DFT-r2SCAN predicts that Na on Zn's site next to a vacancy of Zn in zinc-blende ZnS [F-43m] (charge -1) has a mean Bader charge on 2 Zn atoms at 4.9 Å from the defect centre of 0.94 e, a mean Bader charge on 2 Zn atoms at 5.0 Å from the defect centre of 0.93 e and a Bader charge of one Zn atom 5.5 Å from the defect center of 0.93 e.
DFT-r2SCAN gives zinc diffusing by the vacancy mechanism in hexagonal TaN [P-62m] (on Ta's site, paired with a vacancy of Ta) a Q<sub>Bader</sub>(Zn), lowest-energy state of 0.88 e, a magnetic moment of Zn in the lowest-energy state of 0 Bohr magnetons, a defect-induced volume change upon relaxation, lowest-energy state of -4.1 Å^3 and a shortest Zn-N distance in the lowest-energy state of 2.03 angstrom.
r²SCAN on r²SCAN+rVV10 geometries predicts that a surface Zn atom (bonded to 2 F and O, and to 2 F of the adsorbate; 2.6 Å below the adsorbate-free surface's top heavy atom) beside reacted MoF6 (split into F5MoO (with O from the slab, on Zn) and F (on Zn)) on fluorinated wurtzite ZnO(10-10), with 11.9 F per nm² (coverage 0.75 per nm²) (remark: the surface is metastable, as it has a lower form; other products may be lower) has a ground-state partial charge on Zn from Bader analysis of 1.45 e and a final-state Bader charge of Zn, including the core-hole charge of 2.06 e.
DFT-r2SCAN predicts that a pair made of gallium-site zinc and nitrogen-site arsenic (Zn<sub>Ga</sub>–As<sub>N</sub>) in GaN (charge -1, atom: Zn with 3 N at 2.00 Å and 1 As at 2.26 Å, part of the defect) has a ground-state q<sub>Bader</sub>(Zn) of 0.96 e.